Simulation summary

InGaZnO4 in the amorphous phase, H atom (of a hydroxyl; nearest O at 0.982 and 1.81 Å; its O has Ga at 1.91 Å (which has 5 O), In at 2.27 Å (6 O), In at 2.57 Å (6 O)) at interstitial H (charge +1; as a hydroxyl; nearest metals Ga at 2.4 Å, In at 2.5 Å, In at 2.7 Å, In at 2.9 Å and In at 3.0 Å)
functional: DFT-r2SCAN
remark: such values missed their lab check, which had only other elements; a learned potential made the glass
²H quadrupole coupling constant C_Q: 0.241 MHz
asymmetry parameter of the nuclear quadrupole interaction: 0.08